Computed values

formula  symmetry  system  functional  remark  result
zinc blende AlP  F-43m, #216  Bi replacing Al  DFT-HSE06  -  shortest Bi–P bond length, q = +2 2.57 Å; displacement of Bi from the lattice site in charge state +2 0.08 Å; shortest Bi–P bond length, q = +1 2.62 Å; displacement of Bi from the lattice site in charge state +1 0.01 Å; shortest Bi–P bond length, q = 0 2.64 Å; displacement of Bi from the lattice site in charge state 0 0.18 Å
PtAl2  Fm-3m, #225  Ag replacing Pt  RPBE on r2SCAN geometries  not checked against measurements  defect formation energy of dissolved Ag, chemical potentials fixed by bulk Ag and bulk Pt 2.58 eV